Computed values

Crystal; Symmetry; Case; Functional; Remark; Surface energy γ [J/m²]
Cd6S5Te(100) surface; C2; 12.6 Å thick layer; Stillinger-Weber (force field); -; 0.9
RhIr2(10-11) surface; P-3m1; 11.0 Å thick layer; PBEsol; -; 3.2
Ba3Se2Po(11-20) surface; P-3m1; 9.5 Å thick layer; HSE06; -; 0.5
Rh4ZrSc5(110) surface; P4/mmm; 4.5 Å thick layer; LDA; doubtful: it includes the strain energy of another functional's geometry; 1.7
Al4Ti2Hf(101) surface; I4/mmm; 12.4 Å thick layer; SOGGA; -; 2.0
La2Ti2O7; C2/m; (110) surface, 5.8 Å film; vdW-DF2; doubtful: it includes the strain energy of another functional's geometry; 0.9
AlGa3PSb3(11-20) surface; P3m1; 6.3 Å thick layer; LDA; doubtful: it includes the strain energy of another functional's geometry; 0.6
GaLa2N3(001) surface; C2/c; 17.8 Å thick layer; LDA; doubtful: it includes the strain energy of another functional's geometry; 1.5
Ta2Sn; I4/mmm; (101) surface, 9.8 Å film; r2SCAN+SOC; -; 2.5
Sn2Ir(311) surface; Fm-3m; 3.8 Å thick layer; PET-OMat-S (machine-learned potential); -; 1.0
Pt6Ba2GeAs(11-20) surface; R-3m; 13.4 Å thick layer; r2SCAN; -; 0.9
Zr2La2O5Te2(101) surface; I4/mmm; 4.1 Å thick layer; SevenNet-0 (machine-learned potential); -; 0.5